First-principles data

At the r2SCAN+U level, NbVO4 (space group P21/c) shows a widest gap in the phonon density of states of 9 1/cm.

According to r2SCAN+U, OsFeO₄ (space group I4₁md) has a widest gap in the phonon density of states of 24 1/cm.

According to r2SCAN+U, SnMnO₄ (space group I-4m2) has a widest gap in the phonon density of states of 40 1/cm.

According to r2SCAN+U, TaZr₂MnO₈ (space group C2/m) has a widest gap in the phonon density of states of 41 1/cm.

According to r2SCAN, NbTa₉O₂₅ (space group I-4) has a widest gap in the phonon density of states of 8 1/cm.